Ta2Mn3Ni (space group P63/mmc) was studied in r2SCAN, where its density ρ equals 12.70 g/cm3, its mean nearest-neighbour (NN) spacing equals 2.462 angstrom, its cell length a equals 4.690 angstrom, its lattice parameter c equals 8.034 angstrom and its Ni–neighbour distance averaged over the 12 closest atoms equals 2.606 angstrom. Within r2SCAN, LaY3Lu2N6 (space group C2) is found to have a density ρ of 7.810 g/cm3, a mean nearest-neighbour (NN) spacing of 2.393 angstrom, a cell length a of 6.032 angstrom, a unit-cell parameter b of 10.44 angstrom, a lattice parameter c of 6.010 angstrom and a conventional unit cell angle β of 109.4 degrees. Within HSE06, CuAgSb2S4 (space group Pmn21) is found to have a density ρ of 5.021 g/cm3, a mean nearest-neighbour (NN) spacing of 2.396 angstrom, a cell length a of 3.840 angstrom, a unit-cell parameter b of 6.180 angstrom, a lattice parameter c of 15.14 angstrom and a Cu–neighbour distance averaged over the 4 closest atoms of 2.355 angstrom. YTiO3 (space group R3c) was studied in PBEsol, where its density ρ equals 5.238 g/cm3, its mean nearest-neighbour (NN) spacing equals 2.040 angstrom, its cell length a equals 5.432 angstrom, its lattice parameter c equals 13.75 angstrom, its Ti–neighbour distance averaged over the 6 closest atoms equals 2.027 angstrom and its Y–neighbour distance averaged over the 6 closest atoms equals 2.294 angstrom. Within HSE06, Zn4STe3 (space group P-43m) is found to have a density ρ of 5.294 g/cm3, a mean nearest-neighbour (NN) spacing of 2.502 angstrom, a cell length a of 5.964 angstrom and a Zn–neighbour distance averaged over the 4 closest atoms of 2.586 angstrom. La3ScI4Br4 (space group Cm) was studied in r²SCAN+D3(BJ), where its density ρ equals 4.925 g/cm3, its mean nearest-neighbour (NN) spacing equals 2.951 angstrom, its cell length a equals 14.34 angstrom, its unit-cell parameter b equals 8.396 angstrom, its lattice parameter c equals 10.04 angstrom and its conventional unit cell angle β equals 134.0 degrees. Within r2SCAN, Co7IrGe8 (space group R3) is found to have a density ρ of 9.919 g/cm3, a mean nearest-neighbour (NN) spacing of 2.349 angstrom, a cell length a of 6.553 angstrom, a lattice parameter c of 16.01 angstrom, a Co–neighbour distance averaged over the 13 closest atoms of 2.643 angstrom and an Ir–neighbour distance averaged over the 13 closest atoms of 2.689 angstrom. Within r2SCAN, SrZrN2 (space group Imma) is found to have a density ρ of 5.883 g/cm3, a mean nearest-neighbour (NN) spacing of 2.349 angstrom, a cell length a of 6.821 angstrom, a unit-cell parameter b of 9.768 angstrom, a lattice parameter c of 7.011 angstrom and a Sr–neighbour distance averaged over the 6 closest atoms of 2.537 angstrom. Within HSE06, ordered Zn0.375Cd0.625S (space group Pm) is found to have a density ρ of 4.519 g/cm3, a mean nearest-neighbour (NN) spacing of 2.428 angstrom, a cell length a of 7.026 angstrom, a unit-cell parameter b of 4.021 angstrom, a lattice parameter c of 13.42 angstrom and a conventional unit cell angle β of 100.4 degrees. Within r²SCAN+rVV10, VHf2S6 (space group P-31m) is found to have a density ρ of 5.307 g/cm3, a mean nearest-neighbour (NN) spacing of 2.441 angstrom, a cell length a of 6.115 angstrom, a lattice parameter c of 5.801 angstrom and a S–neighbour distance averaged over the 3 closest atoms of 2.489 angstrom. CsRbLiSb (space group P21/m) was studied in r2SCAN, where its density ρ equals 3.479 g/cm3, its mean nearest-neighbour (NN) spacing equals 3.241 angstrom, its cell length a equals 6.822 angstrom, its unit-cell parameter b equals 6.572 angstrom, its lattice parameter c equals 7.649 angstrom and its conventional unit cell angle β equals 104.9 degrees. BaSrCu2O3 (space group P-1) was studied in HSE06, where its density ρ equals 4.748 g/cm3, its mean nearest-neighbour (NN) spacing equals 1.981 angstrom, its cell length a equals 6.867 angstrom, its unit-cell parameter b equals 6.875 angstrom, its lattice parameter c equals 6.828 angstrom and its Ba–neighbour distance averaged over the 3 closest atoms equals 2.565 angstrom.